Calculated properties

1. Al$_{4}$La (I4/mmm, #139): anisotropic Eliashberg theory in r²SCAN r2SCAN superconducting critical temperature from the anisotropic Eliashberg equations with any spin–orbit coupling (SOC) correction applied 1.4 K
2. ZrPd2Cu (Pmmn), spin-orbit: if heavy: isotropic Eliashberg theory in r²SCAN superconducting critical temperature T$_{c}$ (isotropic Migdal–Eliashberg, r2SCAN, with any spin–orbit coupling correction) 0.0 K